Computed values

Within CHGNet 0.3.0 (machine-learned potential), PdPt2Si4 (#166) ((0001) in-plane biaxial strain of -1.6%) is found to have a cell volume per atom of 15.6 Å^3/atom. Within DFT (PBEsol), MAX-phase Ta2GaC ((0001) in-plane biaxial strain of +2%) is found to have a cell volume per atom of 14.3 Å^3/atom. Within rev-vdW-DF2, W3MoS8 (Imm2) (-1% biaxial strain in the (010) plane) is found to have a cell volume per atom of 17.7 Å^3/atom. Within PET-OMat-S (machine-learned potential), Ga2AlN3 (#156) ((0001) in-plane biaxial strain of -1%) is found to have a cell volume per atom of 11.2 Å^3/atom.